First-principles data

Formula & Space group & Case & Method & Remark & Result \\
\hline
amorphous HfO2 with 6.7 OH per nm² & - & N atom (in C4H13HfN2O; bonded to 2 C and Hf, and to Hf of the surface) of the adsorbed product of the step O-Hf(NMe2)3* + H2O → O-Hf(NMe2)2(OH)* + HNMe2 (earlier: Hf(NMe2)4 binds at O-H and loses NMe2 as HNMe2), coverage 0.84 per nm² & r²SCAN on r²SCAN+rVV10 geometries & one small patch, and a learned potential made the glass; the product may have lower forms & atoms-in-molecules (AIM) charge on N in the ground state -1.31 e; q_Bader(N) with the core hole (hole charge included) -1.22 e; Bader electron gain ΔN of the adsorbate in response to core ionization (overestimates the transferred charge) 0.21 \\
wurtzite GaN & P63mc & Cd on Ga's site next to Si on Ga's site, charge 0 & r2SCAN & - & Bader charge of one N atom 1.2 Å from the defect center -1.86 e; mean Bader charge on 2 N atoms at 2.4 Å from the defect centre -1.85 e; mean Bader charge on 2 N atoms at 2.7 Å from the defect centre -1.59 e; mean Bader charge on 2 Ga atoms at 2.7 Å from the defect centre 1.62 e; Bader charge of one N atom 3.2 Å from the defect center -1.85 e; Bader charge of one N atom 3.6 Å from the defect center -1.58 e \\
hydroxylated m-ZrO2(-111) slab with 4.5 bridge-bonded OH per nm² of surface & - & N atom (in C6H17HfN2O; bonded to 2 C and Hf) of the adsorbed product of the step O-Hf(NEtMe)3* + H2O → O-Hf(NEtMe)2(OH)* + HNEtMe (earlier: Hf(NEtMe)4 binds at O-H and loses NEtMe as HNEtMe), coverage 0.75 per nm² & r²SCAN on r²SCAN+rVV10 geometries & the product may have lower forms & atoms-in-molecules (AIM) charge on N in the ground state -1.33 e; q_Bader(N) with the core hole (hole charge included) -1.21 e; Bader electron gain ΔN of the adsorbate in response to core ionization (overestimates the transferred charge) 0.20 \\
BN & F-43m & Be on B's site next to Si on B's site, charge 0, atom: N with 2 B at 1.53 Å, 1 Si at 1.65 Å and 1 Be at 1.66 Å, 1.7 Å from the defect & r2SCAN & - & QTAIM atomic charge of N in the ground state -2.29 e; defect-induced change in the Bader charge on nitrogen -0.10 e \\
hydroxylated hexagonal La2O3(0001), with 10.0 OH per nm² & - & N atom (bonded to 2 C, and to La of the surface) of intact adsorbed pyridine, coverage 0.83 per nm² & r²SCAN on r²SCAN+rVV10 geometries & one of several forms of this termination; the surface is metastable, as it has a lower form; a little less sure, as it converged slowly & q_Bader(N) with the core hole (hole charge included) -1.18 e; Bader electron gain ΔN of the adsorbate in response to core ionization (overestimates the transferred charge) 0.14 \\
bare β-Si3N4(10-10) & - & surface N atom (bonded to 3 Si; 2.0 Å below the adsorbate-free surface's top heavy atom; one of 2 alike) beside intact adsorbed acetic acid, coverage 0.76 per nm² & r²SCAN on r²SCAN+rVV10 geometries & at best metastable, as a reacted form is lower; a bond of the surface opens & atoms-in-molecules (AIM) charge on N in the ground state -2.31 e; q_Bader(N) with the core hole (hole charge included) -1.74 e; initial-state N 1s CLS range over like atoms (max − min) 0.12 eV \\
a-SiO2 (4.1 OH/nm²) & - & N atom (in C2H8NSi; bonded to H, C and Si; accepting an H bond from O) of the adsorbed product of the step O-SiH2(NEt2)* → O-SiH2(NHEt)* + CH2=CH2 (earlier: SiH2(NEt2)2 binds at O-H and loses NEt2 as HNEt2), coverage 0.69 per nm² & r²SCAN on r²SCAN+rVV10 geometries & one small patch, and a learned potential made the glass; the surface is metastable, as it has a lower form; the product may have lower forms & atoms-in-molecules (AIM) charge on N in the ground state -1.56 e; q_Bader(N) with the core hole (hole charge included) -1.37 e; Bader electron gain ΔN of the adsorbate in response to core ionization (overestimates the transferred charge) 0.14 \\
hydroxylated α-Al2O3(0001), with 15.3 bridging OH per nm² & - & N atom (in a molecule with no bond to the surface; bonded to 2 H and C; accepting an H bond from O) of intact adsorbed (3-aminopropyl)triethoxysilane, coverage 0.73 per nm² & r²SCAN on r²SCAN+rVV10 geometries & - & atoms-in-molecules (AIM) charge on N in the ground state -1.21 e; q_Bader(N) with the core hole (hole charge included) -1.21 e; Bader electron gain ΔN of the adsorbate in response to core ionization (overestimates the transferred charge) 0.11 \\